Simulation summary

Br6CsNpRb [#163] | r2SCAN+U | magnitude of the spin contribution to the neptunium magnetic moment in the presence of SOC 2.84 μ_B | total spin magnetic moment with spin-orbit coupling 2.88 μB per formula unit
Fe2Ir4Y3 [#2] | r²SCAN | magnitude of the spin contribution to the iron magnetic moment in the presence of SOC 2.91 μ_B | total spin magnetic moment with spin-orbit coupling 0.14 μB per formula unit
FeIn2SbO7 [Imma] | r2SCAN+U | magnitude of the spin contribution to the iron magnetic moment in the presence of SOC 4.01 μ_B
P2RbS7Sn [#5] | r2SCAN+rVV10 | magnitude of the spin contribution to the tin magnetic moment in the presence of SOC 0.16 μ_B